First-principles data

1. amorphous form of In₂O₃, O atom (bonded to 4 In; 2.77 Å from the defect) at an O vacancy holding two H (charge +2; as one H on metal and a hydroxyl; the missing O was bonded to 3 In; nearest metals In at 2.2 Å, In at 2.3 Å, In at 2.4 Å, In at 3.2 Å and In at 3.2 Å): HSE06 on r²SCAN geometries (remark: such values missed their lab check; a learned potential made the glass) nuclear quadrupole coupling constant C_Q of ¹⁷O 1.98 MHz
2. alpha-alumina, vanadium atom occupying an Al lattice site, total magnetic moment 0 μB for q = +2 and 1 μB for q = +1: HSE06 + one-dimensional multiphonon theory (remark: such values missed their lab check badly, and real capture can be far faster) direct nonradiative multiphonon hole capture cross section at T = 300 K, initial charge state +1 3.1e-19 cm², direct nonradiative multiphonon hole capture cross section at T = 150 K, initial charge state +1 4.3e-20 cm², direct nonradiative multiphonon hole capture cross section at T = 450 K, initial charge state +1 7.5e-19 cm², hole capture coefficient Cp at 300 K by direct multiphonon capture, initial charge state +1 2.5e-12 cm³/s, local Arrhenius activation energy of the cross-section for capturing a hole at charge +1, near 300 K 0.06 eV
3. H-covered Si(001)-(2×1) with rebonded SB step edges, apart from the reacting sites, reaction SiCl3* + H* → SiCl2* + HCl(g) (elimination from an adsorbed fragment; the group's Cl leaves with the other site's H, and its Si atom bonds to that site) at two neighbouring rebonded atoms at a step's foot (Si-SiCl3 and Si-H), A = 4.73 nm² per surface cell: RPBE//r²SCAN+rVV10 (remark: not checked against measurements) energy of reaction to the separated products 1.55 eV
4. self-trapped holes (a peroxide at charge +2) in amorphous In-Ga oxide (In:Ga = 1:5), in a few-Å radius around an O site at the VB edge, original nearest neighbors Ga 1.85 Å, Ga 1.90 Å, In 2.23 Å: r2SCAN (remark: a learned potential made the glass; not checked against measurements, and a related check on crystals missed; a single hole may be bound too weakly; one site in one model) effective correlation energy U -0.17 eV
5. SiO2 on Si0.5Ge0.5(001) strained to Si, Si dangling bond (backed by two Si and one Ge, a centre of the Pb family) near the interface, 0.9 Å into the Si0.5Ge0.5 from interface 1, total charge 0, reaction: Si• + HF → Si-F + H: HSE06 (remark: one path at one site in one model; the released atom ends up bonded, not free; an end point may not be fully relaxed; not checked against measurements) energy change from the isolated neutral dangling bond and gaseous HF to the initial state -0.12 eV
6. hydroxylated wurtzite ZnO(10-10), with 3.0 terminal OH, 3.0 bridging OH and 3.0 H2O per nm², In atom (in C2H6In; bonded to 2 C, and to 2 O of the surface) of the adsorbed product of the step O-H* + InMe3 → O-InMe2* + CH4, coverage 0.75 per nm²: HSE06 ΔSCF on r²SCAN+rVV10 geometries (remark: its lab check passed, but had no case like this; its calibration, in a metal, may not carry over; the product may have lower forms) BE(In 3d5/2) relative to E_vac of the surface prior to adsorption (single-line experimental calibration) 449.49 eV
7. diffusion of the O self-interstitial along the (120) twin boundary in monoclinic HfO2, charge -2: DD-PBE0 (remark: the same calculation in r2SCAN missed its lab check; no finite-size charge correction; may depend on the cell's width) migration energy in the plane, orthogonal to [001] 1.39 eV, lowest-direction migration energy relative to bulk 0.08 eV
8. AlN in the flat-layer P6_3/mmc-type hexagonal structure (planarity imposed), with Ca on 8.33% and Sn on 8.33% of cation sites, 0 GPa, Al₄₀Ca₄Sn₄N₄₈ quasirandom supercell, single configuration: r²SCAN+rVV10 effective coordination number of Al 4.4, average first-shell bond length of Al 1.958 Å, effective coordination number of Ca 4.9, average first-shell bond length of Ca 2.223 Å, effective coordination number of Sn 4.8, average first-shell bond length of Sn 2.086 Å
9. complexation reaction [TeO(OH)₂(H₂O)] + C₃H₄O₄ ⇌ [Te(C₃H₃O₄)(OH)₃] + H₂O in aqueous medium, ligand, in any protonation state: malonate: r²SCAN-D4/SMD//B3LYP-D4 with no outer waters (remark: not checked against measurements, and ωB97M-V/SMD's mean absolute error on binding constants is 9.3 log units) logarithm of the equilibrium constant (log_10 K) at 25 °C 6.2
10. aluminum nitride (AlN), pair made of a Ge atom occupying an Al lattice site and a S atom occupying a N lattice site, charge +1, spin 1/2, about Cs symmetry, nucleus: N with 3 Al at 1.89 to 1.91 Å and 1 Ge at 1.91 Å, 1.91 Å from the atom with the most spin: HSE06 (remark: this charge is never the stable one) principal component of A(¹⁴N) with the smallest absolute value 36.5 MHz, ¹⁴N HFC principal value Aii (second largest in magnitude) 36.8 MHz, principal ¹⁴N hyperfine coupling constant of largest magnitude 50.1 MHz, core-polarization contribution to the ¹⁴N isotropic hyperfine coupling constant -3.72 MHz
11. bare In₀.₅Ga₀.₅As(110) surface, surface In atom (bonded to 2 As, and to 2 O of the adsorbate; 0.7 Å below the adsorbate-free surface's top heavy atom) beside intact adsorbed RuO4, θ = 0.69 nm⁻²: HSE06 ΔSCF on r²SCAN+rVV10 geometries (remark: its lab check passed, but had no case like this; the alloy is an ordered stand-in; its calibration, in a metal, may not carry over; a bond of the surface opens) BE(In 3d5/2) relative to E_vac of the surface prior to adsorption (single-line experimental calibration) 449.47 eV
12. 4H-silicon carbide, pair made of a Cl atom occupying a C lattice site and a Mg atom occupying a Si lattice site, energetically preferred configuration in each charge state: HSE06 (remark: not checked against measurements) min eig(Pij), elastic dipole tensor, q = -1, EF − E_VBM = 0 (positive for expansion) 19.5 eV, middle principal elastic dipole moment at charge -1, Fermi level at VBM (sign convention: positive expands the crystal) 27.7 eV, maximum eigenvalue of the elastic dipole tensor Pij for q = -1 and EF = E_VBM (positive = expansive) 30.4 eV
13. Ru-Al compound Ru₂Al₃ (space group I4/mmm), unsupported 1.86-nm-thick nanosheet with (101) faces, made, 31-layer slab, Al-terminated on both sides, outermost Al–Al interlayer spacing 0.58 Å before relaxation, transport along [010] at 300 K: PBEsol on rescaled r²SCAN geometries (remark: not checked against measurements) G_ball/W (ΔEF = -0.2 eV) 12.0 G₀/nm, G_ball/W (ΔEF = -0.1 eV) 14.6 G₀/nm, G_ball/W (ΔEF = +0.1 eV) 11.2 G₀/nm, G_ball/W (ΔEF = +0.2 eV) 9.75 G₀/nm
14. reaction Co(Me-amd)2* → Co(CH3NC(CH3)NCH2)(Me-amd)* + H* on Co/Si-terminated CoSi(100) precovered with 10.2 H per nm², 1.56 nm² cell, Me-amd: N,N'-dimethylacetamidinate: harmonic transition-state theory on r²SCAN+rVV10//rev-vdW-DF2 (remark: the same calculation in rev-vdW-DF2 missed its lab check on clean surfaces' barriers; the barrier may be far too high, as the path may not begin at the reactant's lowest pose; any barrier to entering the layer is left out; the slab's lower magnetic state isn't used; may be too fast, as any rise to the separated fragments isn't counted; may be bound too weakly, as this method favours another spin) log10 of the probability of reaction per impinging gas molecule at 300 °C, provided the layer does not block it 0.0
15. InCl₃ + GeH₄ → InHCl₂ + GeH₃Cl (gas-phase ligand exchange): transition-state theory with Eckart tunneling on ωB97M-V//ωB97X-D3(BJ) (remark: not checked against measurements) decadic logarithm of the fraction of reactive collisions in the infinite-pressure limit at 100 °C -15.1, decadic logarithm of the fraction of reactive collisions in the infinite-pressure limit at 200 °C -12.6, decadic logarithm of the fraction of reactive collisions in the infinite-pressure limit at 300 °C -11.0, decadic logarithm of the fraction of reactive collisions in the infinite-pressure limit at 400 °C -9.8
16. bare (0001)-oriented β-Si₃N₄ surface, surface Si atom (bonded to H and 3 N; 0.2 Å below the adsorbate-free surface's top heavy atom; Si-N 1.74 to 1.77 Å; one of 2 alike) beside reacted trisilylamine (split into H6NSi3 (on N and Si) and 3 × H (on Si)), θ = 0.67 nm⁻²: r²SCAN ΔSCF on r²SCAN+rVV10 geometries (remark: its lab check passed, but had no case like this; the surface is metastable, as it has a lower form; other products may be lower) BE(Si 2p3/2) relative to E_vac of the surface prior to adsorption (single-line experimental calibration) 106.95 eV, binding energy offset of the silicon 2p3/2 photoemission peak from the substrate's own peak 0.14 eV, Si 2p3/2 CLS in the initial-state approximation, relative to the substrate peak 0.02 eV, final-state contribution to the Si 2p3/2 core-level shift relative to the substrate peak 0.12 eV